DFT results

formula; space group; case; theory; remark; result
wurtzite-structure Al0.75Sc0.25N with 16.7% of its cation sites occupied by Ga; -; biaxially strained (-2%) (0001) film, single Al28Sc12Ga8N48 SQS, coherent polarization reversal through the layered hexagonal phase; r²SCAN; not checked against measurements; "ferroelectric switching energy barrier 488.2 meV per formula unit; energy difference between the reversed and initial states at fixed dopant positions 4.6 meV per formula unit"
F_i in a-InGaZnO4 (quench rate 3 K/ps); -; mean across sites, EF at CBM, reservoir ½F2; HSE06; "a learned potential made the glass; not checked against measurements"; ΔEf (charge -1) -2.99 eV
gas-phase reaction Al(OEt)3 + H2S → Al(OEt)2(SH) + EtOH; -; -; PBE0-D3(BJ); not checked against measurements; "heat of reaction at 298 K (ΔH, negative if exothermic) 15.4 kJ/mol; reaction entropy at 298 K and 1 bar 30 J/(mol K)"
one Hf atom on suspended single-layer h-BN with a double vacancy; -; activated state for permeation through the membrane; r2SCAN+rVV10; -; "out-of-plane distance from the center plane of the sheet 0.00 Å; Bader effective charge of Hf, positive for electron loss 1.65 e; μ_Hf (Hirshfeld) 1.09 Bohr magnetons; net spin magnetization 2 Bohr magnetons; nearest-neighbor Hf–N distance 1.97 Å; nearest-neighbor Hf–B distance 2.29 Å"
4H-silicon carbide; -; W at the Si position (W_Si), 4H polytype, charge 0, spin 1, on the quasi-cubic site of Si, about C3v symmetry, nucleus: Si with 4 C at 1.87 to 1.91 Å, 3.03 Å from the atom with the most spin, mean of 3 alike; DD-PBE0 on HSE06 geometries; the isotropic part lacks core polarization; "isotropic part of the ²⁹Si hyperfine tensor -35.8 MHz; ²⁹Si dipolar hyperfine coupling T (A∥ = a_iso + 2T) -1.46 MHz"
clean TiN(100); -; "F atom (bonded to C, and to Ti of the surface; one of 2 alike) of intact adsorbed hexafluorobutadiene, 0.86 nm⁻² coverage"; r2SCAN ΔSCF on r2SCAN+rVV10 geometries; "not checked against measurements; partly dissociated, with a bond stretched by over 18%; at best metastable, as a reacted form is lower"; "F 1s XPS chemical shift from F in the 1.31 Å F–C bond of gas-phase C4F6 (work function of the adsorbate-free surface added) -6.58 eV; initial-state part of the F 1s shift (relative to F bonded to C in gaseous C4F6, 1.31 Å from its heavy neighbour, after adding the adsorbate-free surface's work function) -3.10 eV; final-state (screening) part of the F 1s shift (relative to F bonded to C in gaseous C4F6, 1.31 Å from its heavy neighbour, after adding the adsorbate-free surface's work function) -3.48 eV"
rhombohedral molybdenum diboride; -; -; r2SCAN+rVV10//rev-vdW-DF2; not checked against measurements; "Gf at 200 °C (harmonic phonon calculation) -0.463 eV atom⁻¹; Gf at 300 °C (harmonic phonon calculation) -0.463 eV atom⁻¹; Gf at 400 °C (harmonic phonon calculation) -0.463 eV atom⁻¹"
gallium(III) arsenide (GaAs); F-43m; uniaxial strain ⊥ (110), zero transverse strain; r²SCAN; -; "volumetric strain at a tensile strain of 18% 18.0 %; volumetric strain at a tensile strain of 21% 21.0 %; volumetric strain at a tensile strain of 24% 24.0 %; volumetric strain at a tensile strain of 27% 27.0 %; volumetric strain at a tensile strain of 30% 30.0 %"
the gas-phase dissociative ionization e⁻ + FeCp(CO) → FeCp + CO⁺ + 2 e⁻; -; -; PBE0-D3(BJ)//ωB97X-D3(BJ); "not checked against measurements; a ground state's spin is unsure"; thermochemical threshold at 0 K 15.79 eV
amorphous In-Ga-Zn oxide (In:Ga:Zn = 2:1:2); -; "In atom (bonded to 5 O; to 6 O without the defect; 3.62 Å from the defect) at an O vacancy holding one H (charge -1; as H on metal; the missing O was bonded to 2 In and 2 Zn; nearest metals In at 2.2 Å, In at 2.2 Å, Zn at 2.5 Å, Zn at 2.9 Å and Zn at 3.0 Å)"; r²SCAN; "not checked against measurements; a learned potential made the glass; it may ionize in a larger cell; metals trap two of the electrons, and in HSE06 such forms are almost never as stable as charge +1; includes a lasting rearrangement of the glass; without the cell's charged background, about 0.2 eV higher per unit of positive charge; with the core hole its sign may differ"; "initial-state In 1s core-level shift (CLS) from the mean In binding energy in the defect-free film 0.01 eV; In 1s binding energy shift without final-state effects, relative to the same atom in the absence of the defect 0.01 eV"
amorphous In-Ga-O with In:Ga = 1:1; -; "Ga atom (bonded to 4 O; 2.75 Å from the defect) at an O vacancy holding one H (charge +1; as H on metal; the missing O was bonded to 1 In and 3 Ga; nearest metals Ga at 1.8 Å, In at 2.0 Å, Ga at 2.5 Å, Ga at 2.7 Å and Ga at 3.0 Å)"; LAK on r2SCAN geometries; "such values missed their lab check; a learned potential made the glass"; ⁷¹Ga C_Q -17.4 MHz
Ti(0001) whose terrace holds 0.8 F atoms per nm²; -; etch step *Ti + *F → TiF(g) (the Ti is an adatom, and takes F from the terrace), lateral cell area of 1.19 nm²; rev-vdW-DF2//r2SCAN+rVV10; "not checked against measurements; a higher saddle may lie on the way; its electronic state is in doubt; r2SCAN+rVV10's magnetism here may be an artefact"; "activation energy 0.47 eV; reverse reaction barrier with the products still adsorbed 0.18 eV"
migration of CH3CH(CH2)CH3 from adsorbed Al(CH3CH(CH2)CH3)(acac) onto the Al/Sc-terminated Al3Sc(111) surface to leave adsorbed Al(acac); -; acac: acetylacetonate; r2SCAN+rVV10//rev-vdW-DF2; the same calculation in rev-vdW-DF2 missed its lab check; activation energy from the adsorbed reactant 1.15 eV
single Cu adatom on Ru(0001) with 0.25 ML Mn substituted into the top layer; -; -; transition-state theory on r2SCAN+rVV10 with PBEsol's prefactor; "not checked against measurements; the added element's arrangement is assumed"; "Γ_hop per path in the easiest direction at 25 °C 2.2e+06 s⁻¹; Γ_hop per path in the easiest direction at 100 °C 3.5e+07 s⁻¹; Γ_hop per path in the easiest direction at 250 °C 8.1e+08 s⁻¹; Γ_hop per path in the easiest direction at 400 °C 4.7e+09 s⁻¹"
beta-silicon nitride; -; Ge–vacancy complex (Ge_Si–v_N), 3-coordinate N site, mean N–Si bond length 1.73 Å, spin-only moments 0 μB (charge +3) and 1 μB (charge +2); HSE06; "one charge is never the lowest (negative U); one vibration describes it poorly; such values missed their lab check"; "mean number of phonons emitted (Huang–Rhys factor) on relaxing in charge state +3 from the charge +2 geometry 82; effective vibrational quantum ħΩ at charge +3 along the generalized coordinate Q between charge states +3 and +2 17 meV; mean number of phonons emitted (Huang–Rhys factor) on relaxing in charge state +2 from the charge +3 geometry 84; effective vibrational quantum ħΩ at charge +2 along the generalized coordinate Q between charge states +3 and +2 25 meV; emission FWHM at 0 K for electron capture in charge state +3 0.50 eV"
silicon-I; -; S substitutional (S_Si), charge +1, spin 1/2, about C3v symmetry, nucleus: S with 4 Si at 2.42 to 2.46 Å, part of the defect, 2.45 Å from the atom with the most spin; HSE06; -; "³³S nuclear quadrupole coupling constant -0.43 MHz; EFG asymmetry parameter η 0.00; net spin within the atom's Voronoi cell 0.042 electrons; s-projected spin magnetization within the atom's PAW sphere 0.058 electrons; p-projected spin magnetization within the atom's PAW sphere -0.020 electrons; d-orbital spin population in the atom's PAW sphere 0.001 electrons"
glassy Ga2O3; -; O atom (neighbours Ga at 1.84 Å (which has 5 O), Ga at 1.86 Å (4 O), Ga at 1.97 Å (6 O)), no defects, quench #3, broadening = 1 eV, energy calibrated to expt. ZnO peak; r2SCAN with a full core hole; "not checked against measurements; a learned potential made the glass"; "O K-edge absorption cross section at the 1st of 2 peaks 1.22 Mb; O K-edge XAS intensity at the top of peak 2 of 2 (as a cross section) 1.01 Mb"
MoSi2(112) surface reaction cyclo[CH2CH2CH2CHCH]* → cyclo[CH2CH2CHCHCH]* + H* (tetragonal crystal structure, silicon termination); -; -; rev-vdW-DF2; this method missed its lab check; "activation energy from the adsorbed reactant 0.85 eV; transition-state energy relative to the gas-phase reactant -0.52 eV"
one Cu atom on a free-standing trigonal-prismatic (1H) MoTe2 monolayer lacking one Te atom in the upper face and the Te atom directly beneath it; -; -; r2SCAN+rVV10; "not checked against measurements; leaving the opening costs more"; activation energy for penetration of the sheet from the site where it lands 0.77 eV
pristine C54-TiSi2(001); -; "reaction Ru(acac)2(CO)2 → Ru(acac)2(CO)* + CO* (with further changes of bonds; Ru(acac)2(CO)2 = bis(acetylacetonato)dicarbonylruthenium), supercell area 1.57 nm², p_gas = 10 Pa"; transition-state theory on r2SCAN+rVV10; "this method missed its lab check on sticking probabilities; a lower path may exist; a lower, reacted state exists; includes a rearrangement of the surface; the adsorbed molecule has a nearly broken bond; the slab has a lower form; with estimated vibrations"; "log10 of the forward prefactor in s⁻¹ at 250 °C, with the adsorbed state as the initial state 14.9; log10(k/s⁻¹) from the adsorbed state at 250 °C -8.7"
ionizing electron–molecule collision e + Ga(O2CH) → O2CH + Ga⁺ + 2e in the gas phase; -; -; ωB97M-V//ωB97X-D3(BJ); not checked against measurements; thermochemical threshold at 0 K 10.73 eV
amorphous HfO2 with 6.7×10¹⁴ OH/cm²; -; "reaction [C5H13O2Si]* + Ru(EtCp)2 → EtCp* + [C5H13O2Si]Ru(EtCp)* (Ru(EtCp)2 = bis(ethylcyclopentadienyl)ruthenium) at a full inhibitor layer of trimethoxy(propyl)silane (bound by Si(nPr)(OMe)3 + H* → SiC5H13O2* + CH4O; 2.5 per nm²), supercell area 1.19 nm², p_gas = 10 Pa"; transition-state theory on rev-vdW-DF2//r2SCAN+rVV10; "not checked against measurements; from a constrained structure, not a true saddle; one patch of a glass that a learned potential made; the final products' energy is unknown; with estimated vibrations"; "log10 of the net turnover frequency in s⁻¹ at 150 °C, neglecting competing reactions -56.0; log10 of the net turnover frequency in s⁻¹ at 250 °C, neglecting competing reactions -45.7; log10 of the net turnover frequency in s⁻¹ at 350 °C, neglecting competing reactions -38.6"
decomposition of surface-bound H2 to 2 surface-bound hydrogen atoms on Ir(111) already carrying 16.5 Si per nm²; -; simulation cell of 1.03 nm² in the surface plane; harmonic transition-state theory on optB88-vdW//rev-vdW-DF2; "the same calculation in rev-vdW-DF2 missed its lab check on clean surfaces' barriers; the surface itself rearranges; the layer has a lower arrangement that the search missed; the layer is metastable"; "log10 of the forward rate constant in s⁻¹ at 200 °C 2.4; log10 of the forward rate constant in s⁻¹ at 300 °C 3.7; log10 of the forward rate constant in s⁻¹ at 400 °C 4.5"
wurtzite aluminum nitride; P63mc; P at the Al position (P_Al), charge +1, spin 1/2, about Cs symmetry, nucleus: N with 1 P at 1.75 Å and 3 Al at 1.93 to 1.98 Å, 1.75 Å from the atom with the most spin, mean of 2 alike; r2SCAN on HSE06 geometries; this charge is never the stable one; "¹⁴N nuclear quadrupole coupling constant 2.25 MHz; net spin within the atom's Voronoi cell 0.111 electrons"